Relaxed structures from a DFT study of the gas-phase ligand exchange Pt(acac)2 + Al(CH3)2Cl → Pt(acac)Cl + Al(acac)(CH3)2; acac: acetylacetonate

They can include metastable forms and fragments. Learned potentials proposed many of the starting structures.

The products' complex (1 Al, 12 C, 1 Cl, 20 H, 4 O and 1 Pt atoms, singlet), relaxed in ωB97X-D3(BJ):
39
pbc="F F F"
Pt -0.893 0.387 0.021
C -2.944 -2.093 2.875
H -2.498 -3.056 2.581
H -4.005 -2.242 3.11
H -2.415 -1.748 3.777
C -2.736 -1.091 1.766
O -1.507 -0.89 1.473
C -3.844 -0.483 1.166
H -4.826 -0.77 1.541
C -3.815 0.467 0.122
C -5.112 1.026 -0.406
H -5.174 0.823 -1.486
H -5.105 2.12 -0.281
H -5.99 0.604 0.1
O -2.78 0.929 -0.45
C 1.586 1.946 1.867
H 1.015 1.441 2.656
H 0.997 2.799 1.495
H 2.542 2.331 2.25
C 1.837 1.054 0.689
O 2.663 1.447 -0.162
C 1.083 -0.192 0.575
H 0.855 -0.666 1.535
C 1.331 -1.116 -0.519
C 0.739 -2.495 -0.465
H 0.175 -2.67 -1.392
H 1.567 -3.221 -0.433
H 0.081 -2.625 0.402
O 2.021 -0.828 -1.529
Al 3.195 0.608 -1.758
C 4.966 -0.122 -1.35
H 5.724 0.677 -1.27
H 4.989 -0.686 -0.401
H 5.313 -0.808 -2.142
C 2.841 1.666 -3.348
H 1.953 1.296 -3.886
H 3.694 1.663 -4.047
H 2.628 2.715 -3.082
Cl -0.151 1.802 -1.593

The reactants' complex (1 Al, 12 C, 1 Cl, 20 H, 4 O and 1 Pt atoms, singlet), relaxed in ωB97X-D3(BJ):
39
pbc="F F F"
Pt 0.278 -0.603 -0.549
C 3.059 0.637 2.395
H 3.944 0.162 2.839
H 3.34 1.602 1.948
H 2.319 0.845 3.183
C 2.412 -0.226 1.345
O 1.408 0.321 0.778
C 2.914 -1.506 1.069
H 3.786 -1.827 1.638
C 2.408 -2.41 0.12
C 3.08 -3.744 -0.077
H 3.374 -3.846 -1.132
H 3.963 -3.864 0.564
H 2.356 -4.544 0.142
O 1.393 -2.229 -0.633
C -1.887 2.901 -1.57
H -2.596 3.121 -0.758
H -2.33 3.195 -2.529
H -0.97 3.481 -1.385
C -1.547 1.444 -1.55
O -0.907 1.038 -0.464
C -1.886 0.611 -2.588
H -2.46 1.055 -3.402
C -1.673 -0.804 -2.659
C -2.451 -1.59 -3.678
H -3.48 -1.723 -3.305
H -1.994 -2.576 -3.826
H -2.511 -1.046 -4.632
O -0.888 -1.467 -1.932
Al -1.539 1.32 1.387
C -1.237 -0.327 2.402
H -1.528 -1.229 1.837
H -1.882 -0.298 3.299
H -0.2 -0.469 2.747
C -0.728 3.022 1.912
H 0.371 2.974 1.828
H -0.967 3.263 2.962
H -1.071 3.876 1.304
Cl -3.677 1.459 0.969

An intermediate (1 Al, 12 C, 1 Cl, 20 H, 4 O and 1 Pt atoms, singlet), relaxed in ωB97X-D3(BJ):
39
pbc="F F F"
Pt -0.13 1.071 0.084
C 2.797 2.3 2.934
H 3.246 3.273 3.171
H 2.316 1.89 3.836
H 3.586 1.595 2.632
C 1.776 2.395 1.829
O 1.231 1.279 1.53
C 1.505 3.634 1.233
H 2.059 4.495 1.605
C 0.583 3.869 0.197
C 0.399 5.265 -0.341
H 1.028 5.998 0.178
H -0.66 5.55 -0.244
H 0.641 5.267 -1.415
O -0.152 2.997 -0.37
C -1.762 -4.903 -0.302
H -1.925 -5.376 0.675
H -1.011 -5.477 -0.867
H -2.694 -4.924 -0.887
C -1.289 -3.476 -0.186
O -1.1 -2.888 -1.301
C -1.129 -2.904 1.083
H -1.421 -3.495 1.95
C -0.694 -1.583 1.29
C -0.806 -0.936 2.641
H 0.152 -0.468 2.907
H -1.555 -0.13 2.579
H -1.112 -1.654 3.412
O -0.202 -0.922 0.319
Al -0.662 -1.404 -2.272
C -1.733 -1.65 -3.895
H -2.812 -1.725 -3.676
H -1.603 -0.812 -4.602
H -1.447 -2.574 -4.427
C 1.264 -1.098 -2.399
H 1.467 -0.108 -2.842
H 1.779 -1.138 -1.426
H 1.735 -1.847 -3.06
Cl -1.662 0.612 -1.573
